Ga3CuMg3Ge2 (No. 189) by DFT (LDA) → volume 17.0 Å³/atom